Simulation summary

CdMnSe2 [#8], neutral hydrogen interstitial (H_i), periodic cell with 32 atoms / WC / cell spin magnetic moment: 1 μB / largest single-site spin moment (m_max): 4.566 μB
K2PtCl4 [#123], antimony atom occupying a platinum lattice site (SbPt), 25% Sb doping / DFT (r2SCAN) (remark: doubtful) / cell spin magnetic moment: 1 μB / largest single-site spin moment (m_max): 0.673 μB
β-Ge3N4 [P63/m], neutral Ge vacancy, 28-atom cell / DFT (PBE) / cell spin magnetic moment: 4 μB / largest single-site spin moment (m_max): 0.663 μB
HfSnMoS6, antimony atom occupying a tin lattice site (SbSn) in a sheet, 1 out of 4 / DFT (PBEsol) / cell spin magnetic moment: 1 μB
Y2Sc3In2N7 [#44], lead atom occupying an indium lattice site (PbIn) (site 1 of 2), 1 out of 4 / DFT (PBE) (remark: doubtful: the moment doesn't fit the electron count, so bands are partly filled on this k-mesh) / cell spin magnetic moment: 0.525 μB / largest single-site spin moment (m_max): 0.063 μB
Y2GaInN4 [R-3m], neutral In vacancy, 32-atom cell / DFT (PBEsol) (remark: doubtful: the moment doesn't fit the electron count, so bands are partly filled on this k-mesh) / cell spin magnetic moment: 1.107 μB / largest single-site spin moment (m_max): 0.105 μB
stannite Cu2ZnGeTe4, manganese atom occupying a copper lattice site (MnCu), 1 out of 8 / DFT (LDA) (remark: doubtful: the moment doesn't fit the electron count, so bands are partly filled on this k-mesh) / cell spin magnetic moment: 4.407 μB / largest single-site spin moment (m_max): 4.491 μB
ordered RuGe0.75Si0.25 [#146], cobalt atom occupying a ruthenium lattice site (CoRu) (next to 6 Ge, 6 Ru and 1 Si), 1 out of 16 / AM05 / cell spin magnetic moment: 1.085 μB / largest single-site spin moment (m_max): 0.786 μB